With RPBE-D3//r2SCAN+rVV10, we obtain for HF adsorbed on Si0.5Ge0.5(100), with OH on each dimer's Si and H on its Ge, on alternate sides of the row (coverage 0.82 per nm², intact) (remark: not checked against measurements; one random arrangement of the alloy) a ΔE_ads (negative means binding) of -0.56 eV. Calculations on an isolated pair of neutral Ti and Au atoms (lowest electronic state found, classical scattering by the repulsive part of the potential, by centre-of-mass energy) with scalar-relativistic PBE0 (remark: not checked against measurements) yield a transport cross-section σtr at E = 100 eV of 4.33 Å², a transport cross-section σtr at E = 300 eV of 2.77 Å², a transport cross-section σtr at E = 1000 eV of 1.57 Å² and a transport cross-section σtr at E = 3000 eV of 0.843 Å². With rev-vdW-DF2, we obtain for adsorbed CH2CH on Al3Sc(111) (mixed Al/Sc termination, N precoverage 13.8 nm⁻²) (1.16 nm² cell) (remark: the surface itself rearranges; the layer rearranges into a higher form than its reference, and a lower one may exist; the layer has a lower arrangement that the search missed; the layer is metastable) a smallest bond length between C of the adsorbate and Al of the surface of 2.02 Å, a smallest bond length between C of the adsorbate and Sc of the surface of 2.39 Å, a smallest bond length between H of the adsorbate and Sc of the surface of 2.25 Å, a max. C-H bond length (adsorbate) of 1.12 Å and an intramolecular C–C bond length of the adsorbed species of 1.55 Å. With rev-vdW-DF2, we obtain for the band of the rock of CH3 bonded to Si (the highest in wavenumber of 3 such; 3 modes per cell) at the reacting site after the step O-H* + SiMe3(NMe2) → O-SiMe3* + HNMe2 on hydroxylated bixbyite In2O3(111), with 3.4 bridging OH per nm² (1.8 nm² cell) (remark: such values missed their lab check in r2SCAN+rVV10; the product may have lower forms) a harmonic vibrational frequency (intensity-weighted average) of 831 1/cm. With r2SCAN meta-GGA, we obtain for the (411) twin boundary in β-Sn (remark: r2SCAN puts another bulk phase lower) a nearest-neighbor Sn-Sn distance of 2.95 Å. With optB88-vdW//rev-vdW-DF2, we obtain for loss of one Br atom from adsorbed SiBrI to the surface, forming SiI* and Br*, on Si-terminated Mo3Si(110) (remark: the same calculation in rev-vdW-DF2 missed its lab check) an intrinsic activation energy of the surface step, from the adsorbed reactant of 0.34 eV. Calculations on dissociative electron capture by gaseous CF3CF2CH3 to give CH3CFCF3⁻ and atomic fluorine (parent molecule: 1,1,1,2,2-pentafluoropropane) with PBE0-D3(BJ)//ωB97X-D3(BJ) (remark: not checked against measurements) yield a thermodynamic energy threshold E_thr at 0 K of 3.82 eV. With harmonic transition-state theory on RPBE//rev-vdW-DF2, we obtain for the reaction CH3CHCHC(CH3)O* → CH3CCHC(CH3)O* + H* on Co/Si-terminated CoSi(100) a log₁₀ of the forward rate constant kf (s⁻¹) at 200 °C of 4.8, a log₁₀ of the forward rate constant kf (s⁻¹) at 300 °C of 6.1, a log₁₀ of the forward rate constant kf (s⁻¹) at 400 °C of 7.1, a log10 of the reverse reaction rate per site in s⁻¹ at unit coverages and 300 °C of 13.1 and a log₁₀ of the surface reaction probability per collision from the gas phase at 300 °C of -7.5. With DFT-LDA, we obtain for wurtzite AlN with Ca on 25% of the cation sites and Zr on 25% of the cation sites (stress-free, one quasi-random Al24Ca12Zr12N48 cell, uniform polarization reversal through the layered hexagonal structure) (remark: not checked against measurements) a polarisation switching barrier of 64.8 meV per formula unit, an end-point energy difference of the switching path (final minus initial) at fixed dopant arrangement of -10.2 meV per formula unit and a spontaneous polarisation along c, taken as half the switched charge of 87.7 μC cm⁻². With HSE06 hybrid DFT, we obtain for monoclinic P21/c HfO2 with 18.8% cation-site Sm doping and 4.69% of O sites vacant for charge compensation (stress-free, one quasi-random Hf26Sm6O61 cell) (remark: not checked against measurements; 4f levels left out) a calculated bandgap energy (counting any defect levels) of 5.4 eV. Calculations on Va_Si–H_i in diamond cubic Si in Fd-3m, cubic (charge 0, spin 1/2, about Cs symmetry, nucleus: Si with 4 Si at 2.34 to 2.38 Å, 5.95 Å from the atom with the most spin, mean of 2 alike) with DD-PBE0 on HSE06 geometries (remark: the isotropic part lacks core polarization) yield an isotropic HFCC of ²⁹Si of -14.2 MHz and a ²⁹Si anisotropic hyperfine parameter b (with A∥ = a + 2b) of -3.11 MHz. Calculations on the aqueous Ga(OH)F(H2O)-OGa(OH)2(H2O) + F⁻ reaction (Ga–O cleavage, Ga2O3 cluster model) (3 further explicit waters, etchant at 1 mol/L, a path on which the metal first binds the new group) with ωB97M-V/SMD//B3LYP-D4 (remark: this method missed its lab check; the metal has fewer neighbors than in many solids, so may react far more easily than its film; the metal may hold too few waters; ωB97M-V's barriers on metals are below measured ones; forms with a further bridge, which can be much lower, were left out) yield a Gibbs free energy barrier at 25 °C (largest rise from the reactants or any preceding minimum) of 27.1 kJ mol⁻¹ and a per-bond log10 TST rate (rate in s⁻¹) for 1 M etchant at T = 25 °C of 8.0. Calculations on an In atom (bonded to 5 O at 2.08 to 2.25 Å) in amorphous In-Zn oxide (In:Zn = 1:5) (defect-free, quenched sample 1) with LAK on r2SCAN geometries (remark: such values missed their lab check, which had only other elements; a learned potential made the glass) yield a quadrupole coupling constant C_Q of ¹¹⁵In of -164 MHz. With PBE0-D3(BJ), we obtain for gaseous AlCl3(NH2Me) a d(Al-Cl), centre to ligand of 2.114 Å, a d(Al-N), centre to ligand of 1.986 Å, a central Al atomic charge from intrinsic atomic orbitals of 0.98 e and a net atomic charge of the central aluminum atom by Bader partitioning of 2.44 e. Calculations on N at the Σ27(115)[1-10] STGB in fcc Cu (one solute atom per 1.00 nm²) with r2SCAN meta-GGA (remark: this method missed its lab check) yield a segregation energy at the most stable site, relative to an interstitial site in bulk Cu (negative = favorable segregation) of -0.63 eV. With ωB97M-V//ωB97X-D3(BJ), we obtain for the gas-phase electron–NiCl2 collision process yielding the NiCl⁺ fragment ion, a neutral Cl atom and 2 free electrons (remark: not checked against measurements) a thermodynamic energy threshold E_thr at 0 K of 12.96 eV. Calculations on the gas-phase dissociation SiCl2(NMe2) → SiCl(NMe2) + Cl with CCSD(T)//ωB97X-D3(BJ) (remark: not checked against measurements) yield a D_0 of 2.60 eV. With PBE0-D3(BJ)//ωB97X-D3(BJ), we obtain for the gas-phase electron–MnI(CO)3 collision process yielding the Mn(CO)3⁺ fragment ion, a neutral I atom and 2 free electrons (remark: not checked against measurements; a ground state's spin is unsure) a thermodynamic energy threshold E_thr at 0 K of 9.40 eV. Calculations on a Ru atom (in C6H8Ru; bonded to 4 C, and to O and 3 Mo of the surface) of reacted (benzene)(1,3-cyclohexadiene)ruthenium (split into C6H8Ru (on Mo and O) and C6H6 (with no bond to the surface)) on Mo(110), with half a layer of O in threefold hollows (2×1) (coverage 0.89 per nm²) with r2SCAN ΔSCF on r2SCAN+rVV10 geometries (remark: its lab check passed, but had no case like this; its calibration, in a metal, may not carry over; other products may be lower; less sure for a transition metal in a compound) yield a Ru 3d5/2 BE (vs. EF, one-point calibration to experiment) of 279.61 eV. Calculations on a near-interface N dangling-bond defect (N bonded to two Si) with additional H in Si3N4/Si(001) (0.6 Å into the amorphous Si3N4 from interface 2) with HSE06 hybrid DFT (remark: one site in one model; a lower structure may be missing; not checked against measurements) yield a passivation energy relative to H2 molecules (negative if exothermic) with the Fermi level at Si midgap of -1.07 eV. With HSE06-D3(BJ)//r2SCAN+rVV10 with a CCSD(T) cluster correction, we obtain for the etch step (*O)3Si(OH) + H3PO4(g) → (*O)2Si(OH)(OPO(OH)2) + *OH (H3PO4 breaking the Si-O back bond) on amorphous SiO2 with a surface OH density of 4.1 nm⁻² (at the Si that starts bonded to O at 1.59, O at 1.62, O at 1.64 and O at 1.65 Å, whose 1.65 Å bond breaks, 1.45 nm² cell) (remark: not checked against measurements; one patch of a glass that a learned potential made; one site of one small amorphous model; the surface is metastable, as it has a lower form) an initial-state adsorption energy Ead (negative for binding) of -1.43 eV and a relative energy of the product (separated reactants = 0) of -1.31 eV. With B2GP-PLYP-D3(BJ)//ωB97X-D3(BJ), we obtain for the gas-phase dissociative electron attachment e⁻ + RhCp(C2H4)(CO) → RhCp(C2H4)⁻ + CO (remark: not checked against measurements) a thermodynamic energy threshold E_thr at 0 K of 1.39 eV. Calculations on C on O's site next to F on O's site in beta-Ga2O3 in C2/m (charge 0, spin 1/2, on the O site with 3 Ga at a mean 1.91 Å and the O site with 3 Ga at a mean 1.87 Å, about C1 symmetry, nucleus: O with 3 Ga at 1.80 to 1.98 Å, 2.89 Å from the atom with the most spin) with r2SCAN on HSE06 geometries (remark: this charge is never the stable one; in a test radical the isotropic part was over 25% off the all-electron value) yield a Fermi contact hyperfine coupling a_iso of ¹⁷O of -21.6 MHz and an electron–nuclear dipolar coupling constant T for ¹⁷O (A∥ = A_iso + 2T) of -5.86 MHz. Calculations on SiHBr2_ads → SiHBr_ads + Br_ads on silicon-terminated tetragonal WSi2(112) with harmonic transition-state theory on RPBE//rev-vdW-DF2 (remark: the surface itself rearranges; no saddle, as the path falls straight to the products) yield a log10 of the reverse reaction rate per site in s⁻¹ at unit coverages and 300 °C of 7.6.